Calculated properties

Formula & Symmetry & Functional & ε(0) \\
\hline
Mg2Zn3SSe4 & R3m & DFT (PBEsol) & 9 \\